The (010) surface of VTiZr3N5 (Imm2) (4.4 Å thick film) was studied in DFT (r2SCAN) (remark: not the ground state), where its surface energy equals 1.53 J m-2.
Within r²SCAN+rVV10, Zn at the In position (ZnIn) in InAgTe2 (Pna21) (sublattice concentration 1/8) (remark: doubtful: it includes the strain energy of another functional's geometry) is found to have a substitution energy E_sub of 0.49 eV.